Simulation summary

bare (0001) surface of α-Al₂O₃, surface Al atom (bonded to 3 O, and to O of the adsorbate; 0.3 Å above the adsorbate-free surface's top heavy atom) beside intact adsorbed iPrOH, surface coverage 0.73 nm⁻² | PBEsol ΔSCF on r2SCAN+rVV10 geometries (remark: its calibration, in a metal, may not carry over) | Al 2p3/2 core-level binding energy (CLBE, from the surface's pre-adsorption vacuum level, aligned to one measured peak) 78.47 eV